- Al3Ga4CuLa2 in C222, orthorhombic, indium-for-aluminum substitution (InAl) (5-fold site), site fraction 1/9: r2SCAN+SOC density of states within about 0.4 eV of the Fermi level 0.283 states/eV per atom
- RbSmC2O6 in C2/c, (001) surface, 13.3 Å film: PBEsol work function 5.41 eV
- (001) Pd3AsSe surface in C2/m, monoclinic, 6.4 Å slab: HSE06 density of states within about 0.2 eV of the Fermi level 0.499 states/eV per atom
- AgPt2Se3 in P-3m1, trigonal, neutral antisite selenium on the platinum sublattice (SePt) (6-fold site), 36-atom supercell, elemental reference states: PBEsol defect formation energy 0.68 eV
- ordered GeS0.5Te0.5 in Pmc21, orthorhombic, aluminum-for-germanium substitution (AlGe) (next to 1 S), site fraction 1/16: DD-r2SCANH (remark: doubtful) net spin moment of the cell 0.500 μB, largest spin moment on one atom 0.054 μB
- Mg3PtPd2 in P4/mmm, (110) surface, 12.7 Å film: r²SCAN surface energy 1.38 J/m²
- PdRuLa2 in Fm-3m, cubic, neutral antisite palladium on the lanthanum sublattice (PdLa), 32-atom supercell, elemental reference states: PET-OMAD-S (machine-learned potential) defect formation energy 2.01 eV
- AgAuZrHf in P4mm, tetragonal: LDA density of states within about 0.4 eV of the Fermi level 0.527 states/eV per atom
- B4P2AsSb in R3m: PBEsol energy of formation -0.03 eV per atom
- Hf5Pd3 in P4/mmm: MACE-MPA-0 (machine-learned potential) elastic constant C44 71.04 GPa, Poisson's ratio (Hill average) 0.344, longitudinal speed of sound in a polycrystal 4.017 km/s, transverse speed of sound in a polycrystal 1.961 km/s, elastic Debye temperature 244.8 K
- In3AlP2Sb2 in Amm2: HSE06 calculated widest gap near the Fermi level 0.691 eV, calculated gap between filled and empty levels 0.691 eV
- Ca5GaGe2 in I4/mcm, In substituting for Ga, 1 in 4: PBEsol (remark: doubtful: the average over energy may be far from the value at the Fermi level itself, and can even change the other way) density of states within about 0.4 eV of the Fermi level 0.640 states/eV per atom